{"compound": "Rb3YAc2S6", "space_group": "C2/m", "method": "r²SCAN+rVV10", "volume [Å³/atom]": 30.6}
{"compound": "At₅CuY₄", "space_group": "C2/m, No. 12", "method": "r²SCAN+rVV10", "resistivity times mean free path along worst axis [×10⁻¹⁶ Ω m²]": 161}
{"compound": "Cu₂In₂Pd₃", "space_group": "C2/m, No. 12", "method": "r2SCAN", "electrons per atom (filled shells, In 5p)": 2.2, "band centre from the Fermi level (filled shells, In 5p) [eV]": -3.72}
{"compound": "Au₂CuSnTe₄", "space_group": "I4̄2m, No. 121", "method": "r²SCAN+rVV10", "elastic constant (C11) [GPa]": 68.2, "elastic constant (C12) [GPa]": 52.1, "elastic constant (C13) [GPa]": 53.5, "elastic constant (C33) [GPa]": 74.2, "elastic constant (C44) [GPa]": 22.6, "elastic constant (C66) [GPa]": 18.6}
{"compound": "C₅H₃ClN₂O₂", "space_group": "P2₁/c, No. 14", "method": "HSE06", "calculated least direct gap [eV]": 3.63, "calculated band gap with spin-orbit coupling [eV]": 3.63}
{"compound": "Ba2MgPd2Al", "space_group": "Ibam", "method": "r²SCAN+rVV10", "quadrupole coupling size (Mg) [MHz]": 1.77, "highest NQR line (Mg) [MHz]": 0.530, "field gradient Vzz (Pd) [×10²¹ V/m²]": 3.34, "field gradient's asymmetry (Pd)": 0.63, "quadrupole coupling size (Pd) [MHz]": 53.4, "highest NQR line (Pd) [MHz]": 15.0}
{"compound": "C₁₂H₂₄Ca₂CoN₆O₂₄", "space_group": "P1̄, No. 2", "method": "r²SCAN+U+rVV10", "distance to the next valence band of its spin [eV]": 0.33, "distance to the valence top of the other spin [eV]": 0.35}
{"compound": "Ca3ScTa3N8", "space_group": "R-3m", "method": "r2SCAN", "bulk over shear modulus": 1.37, "longitudinal sound speed [km/s]": 7.03, "transverse sound speed [km/s]": 4.28, "mean sound speed [km/s]": 4.72, "Debye temperature [K]": 601, "minimum lattice thermal conductivity [W/(m K)]": 1.6}